DFT results

crystal	symmetry	case	method	remark	result	measured
PbZn₂O₃	Immm, No. 71	-	optB88-vdW	doubtful	hole effective mass mh* harmonically averaged over directions 0.997 m_e	-
ZrGeO₄	Cmmm, No. 65	-	DFT-LDA	-	hole effective mass mh* harmonically averaged over directions 1.659 m_e	-
Sr₃Al₃Si₂NbO₁₄	P321, No. 150	-	optB88-vdW	doubtful	hole effective mass mh* harmonically averaged over directions 2.748 m_e	-
KInF₃	R3, No. 146	-	r2SCAN+D3(BJ)	-	hole effective mass mh* harmonically averaged over directions 2.362 m_e	-
Ga₇AlTe₃Se₅	P3m1, No. 156	(0001) in-plane biaxial strain of +0.75%	r2SCAN+D3(BJ)	-	hole effective mass mh* harmonically averaged over directions 0.301 m_e; strain energy per atom 0.918 meV per atom; direction-averaged in-plane stress σip (positive for tension) 0.818 GPa	-
TlIF6	R-3m	-	MN12-L	-	hole effective mass mh* harmonically averaged over directions 3.935 m_e; median optical transition energy E_med 8.180 eV	-
C6H6	Pbca	+2.25% biaxial strain in the (010) plane	rVV10	-	hole effective mass mh* harmonically averaged over directions 2.313 m_e; strain energy per atom 0.348 meV per atom; direction-averaged in-plane stress σip (positive for tension) 0.221 GPa	-
SrMg₂P₂O₈	P3̄, No. 147	-	GGA-PBEsol	doubtful	hole effective mass mh* harmonically averaged over directions 4.523 m_e	-
Y₂CuAgSe₄	Pm, No. 6	-	GGA-PBEsol	-	hole effective mass mh* harmonically averaged over directions 0.360 m_e	-
BaSnZrTiO6	P4mm	-2.25% biaxial strain in the (001) plane	r2SCAN meta-GGA	-	hole effective mass mh* harmonically averaged over directions 0.681 m_e; strain energy per atom 7.591 meV per atom; direction-averaged in-plane stress σip (positive for tension) -3.911 GPa	-
Mg₃CdZn₂Te₆	Cm, No. 8	-	GGA-PBEsol	-	hole effective mass mh* harmonically averaged over directions 0.336 m_e	-
C3H3N7O3	P-1	+1.6% biaxial strain in the (100) plane	rVV10	doubtful	hole effective mass mh* harmonically averaged over directions 4.024 m_e	-
orthorhombic Ta₃N₅	-	-	WC	-	hole effective mass mh* harmonically averaged over directions 0.529 m_e	-
LiLu₂NbO₆	P2₁/c, No. 14	-	r2SCAN meta-GGA	doubtful	hole effective mass mh* harmonically averaged over directions 2.797 m_e	-
chalcopyrite CuAlSe₂	-	under uniaxial strain of +1% in the [001] direction, other dimensions fixed	r2SCAN meta-GGA	-	hole effective mass mh* harmonically averaged over directions 0.492 m_e; strain energy per atom 0.605 meV per atom; uniaxial stress σ (positive in tension) 0.994 GPa	-
ZrSnS2Se2	P3m1	-2.4% biaxial strain in the (0001) plane	GLLB-SC	-	hole effective mass mh* harmonically averaged over directions 0.363 m_e	-
Ba₂GaAgO₄	P4/mmm, No. 123	-	r2SCAN meta-GGA	doubtful	hole effective mass mh* harmonically averaged over directions 1.306 m_e	-
C₁₂H₂₈NiP₂Se₄	P2₁/c, No. 14	P = 4.5 GPa	r2SCAN+rVV10	doubtful	hole effective mass mh* harmonically averaged over directions 7.380 m_e	-
hexachlorobenzene (C₆Cl₆)	-	-	r2SCAN meta-GGA	doubtful	hole effective mass mh* harmonically averaged over directions 2.429 m_e	-
HgZn₅S₅Se	P3m1, No. 156	-	WC	-	hole effective mass mh* harmonically averaged over directions 0.427 m_e	-
C₆H₄BCl₃N₂Se	C2/m, No. 12	P = 3 GPa	HSE06+D3(BJ)	doubtful	hole effective mass mh* harmonically averaged over directions 1.754 m_e	-
C30H12S4	P-1	-	DFT-LDA	doubtful	hole effective mass mh* harmonically averaged over directions 6.707 m_e	-
SiO₂	P2₁, No. 4	-	GGA-PBEsol	doubtful	hole effective mass mh* harmonically averaged over directions 2.357 m_e	-
SbInF₆	R3̄, No. 148	(0001) in-plane biaxial strain of -2.25%	GGA-PBEsol	doubtful	hole effective mass mh* harmonically averaged over directions 1.549 m_e	-
15R-SiC	-	applied [112̄0]–[11̄00] shear of +0.75%	r2SCAN+D4	-	hole effective mass mh* harmonically averaged over directions 0.595 m_e	unstrained SiC (α, hexagonal, P63mc): hole mass = 1 m_e
C₃H₅Br₅NNb	Pna2₁, No. 33	-	rVV10	doubtful	hole effective mass mh* harmonically averaged over directions 4.174 m_e	-
Cu₂ZnCdGa₂S₆	P1, No. 1	-	BEEF-vdW	-	hole effective mass mh* harmonically averaged over directions 0.437 m_e	-
MgSn₃O₄	P4mm, No. 99	P = 2 GPa	rev-vdW-DF2	-	hole effective mass mh* harmonically averaged over directions 1.123 m_e	-
Ca4MgTe5	R-3m	at 6 GPa	r2SCAN meta-GGA	-	hole effective mass mh* harmonically averaged over directions 0.348 m_e	-
Ca₂ZnS₃	P3̄m1, No. 164	-	r2SCAN meta-GGA	-	hole effective mass mh* harmonically averaged over directions 0.602 m_e; isotropic shear modulus μ (Hill approximation) 17.38 GPa; E_VRH 48.18 GPa; elastic stiffness c11 100.8 GPa; elastic stiffness c12 67.04 GPa	-
CaMg₃Ge₈O₂₀	Pm, No. 6	-	SG4	-	hole effective mass mh* harmonically averaged over directions 2.637 m_e; median optical transition energy E_med 9.995 eV	-
BiScO₃	R3c, No. 161	-	vdW-DF-C09	doubtful	hole effective mass mh* harmonically averaged over directions 1.841 m_e	-